With RPBE//rev-vdW-DF2, we obtain for the reaction Rh(acac)(cod)* → Rh(CH3C(O)CHC(CH2)O)(cod)* + H* on Rh(111) precovered with 5.1 O per nm² (1.57 nm² cell, acac: acetylacetonate, cod: 1,5-cyclooctadiene) a change in transition-state energy from the clean surface, with both energies relative to the gas of 1.06 eV. With ωB97X-D3(BJ), we obtain for the gas-phase abstraction Pt(MeCp)(CH3)3 + CH3 → Pt(cyclo[C(CH2)CHCHCHCH])(CH3)3 + CH4 a ΔS of reaction at 1 bar and 298 K of -7.4 J/(mol K). Calculations on the recoil ejection of CuN from the surface of initially clean Cu(111) with 4.6 N atoms added per nm² (outward kick normal to the surface on all of CuN including shared ligands, 8 Cu-Cu, 1 Cu-N, 3 N-Cu bonds to the surface, Cu 0.27 Å below the highest atom, A = 0.66 nm², T = 0 K) with DFT-r2SCAN yield a mean Bader charge on the bonded Cu neighbors before the kick of 0.19 e and a mean Bader charge on the bonded N neighbors before the kick of -1.05 e. Calculations on an oxygen vacancy with H added, close to the interface between Al₂O₃ and As-terminated In₀.₅Ga₀.₅As(001) (2.8 Å deep in a-Al₂O₃ from interface 1 (top As-terminated (001) surface of In₀.₅Ga₀.₅As)) with HISS (remark: one site in one model; one charge is only metastable; the glass itself may hold the carrier; includes a wider rearrangement of the stack; the same calculation in HSE06 missed its lab check) yield a +1/-1 CTL relative to the In₀.₅Ga₀.₅As VBM of 0.89 eV. Calculations on a w-AlN(0001) parallel-plate capacitor (MoSi₂(110) plates, shorted, V = 0) (8 cation planes thick, tetragonal MoSi2 strained to fit the film, abrupt single-domain model, polarized from bottom to top, with one N vacancy in the outermost layer at the bottom interface, one per 75 Å², neutral cell, planes counted from the interface that the polarization points away from) with r2SCAN+rVV10 (remark: not checked against measurements; an electrode reconstructed) yield an electronic density of states D(EF) in cation layer 1 of 0.0058 per eV per cation, an electronic density of states D(EF) in cation layer 2 of 0.00035 per eV per cation, an electronic density of states D(EF) in cation layer 3 of 3.5e-05 per eV per cation, an electronic density of states D(EF) in cation layer 4 of 1.1e-05 per eV per cation, an electronic density of states D(EF) in cation layer 5 of 4.6e-05 per eV per cation and an electronic density of states D(EF) in cation layer 6 of 0.00061 per eV per cation. Calculations on Os migration by the interstitial mechanism in CoSi2 (Fm-3m) with DFT-r2SCAN yield a Q_Bader(Os), lowest-energy state of -1.36 e, a magnetic moment of Os in the lowest-energy state of 0 Bohr magnetons, a ΔV_rel (ground state) of 9.9 Å^3, a minimum Os-Si distance in the ground state of 2.45 Å and a minimum Os-Co distance in the ground state of 2.64 Å. Calculations on Si on C's site near the interface of nitrided SiO2 on the polar faces of 4H-SiC (0.7 Å into the 4H-SiC from interface 1, the Si face, (0001), of 4H-SiC against nitrided SiO2, at a site bonded to 4 Si) with DFT-r2SCAN (remark: one site in one model; includes a wider rearrangement of the stack; the same calculation in HSE06 missed its lab check) yield a trap energy ET − EV for the +1/0 transition, with EV of 4H-SiC of 1.00 eV. Calculations on Gaᵢ diffusion in cubic indium phosphide (#216) (path: the lowest for long-range travel, charge +3) with DFT-r2SCAN (remark: this method missed its lab check) yield a volume of migration, defined as +∂Em/∂p of 9.7 Å^3, a rate of change of the diffusion barrier with equibiaxial tensile strain in the (001) plane, lowest value over orientations of -58 meV/%, a dE_m/dε for in-plane biaxial strain, (001) plane (ε > 0 in tension, max. over orientations) of 3 meV/%, a minimum strain derivative of the migration barrier over orientations, uniaxial stress along [110] (tensile strain positive) of -29 meV/% and a highest change in migration barrier per unit tensile strain over all orientations, uniaxial stress along [110] of 24 meV/%.